Calculated properties

r2SCAN run on monoclinic Lu3Ru2Zn4 [No. 12], constrained to the La3Ru2Zn4 lattice finished: θD from elastic constants = 172.3 K
PET-OMat-S (machine-learned potential) run on CrFe5In2 [I4/mmm] finished: E_form = 0.2 eV/atom
MACE-MPA-0 (machine-learned potential) run on NaLiV2Se3S [C2/m], +1.5% biaxial strain in the (001) plane finished: mean atomic volume = 19 Å3/atom
r2SCAN+D4 run on orthorhombic C4H12Si [No. 62], 8 GPa finished: harmonic average of the effective mass of holes over crystal directions = 1.292 m_e